First-principles data

1. α-cristobalite SiO2(101) with 4.9 single silanols per nm², N atom (in C6H19AlN3; bonded to H, 2 C and Al; donating an H bond to O) of reacted Al(NMe2)3 (turned into C6H19AlN3 (with H from the slab, on O)), coverage 0.61 per nm²: PBEsol ΔSCF on r²SCAN+rVV10 geometries (remark: not checked against measurements; other products may be lower) N 1s ΔBE vs. N bonded to 2 C and Al in the gas-phase TDMAA monomer 2.80 eV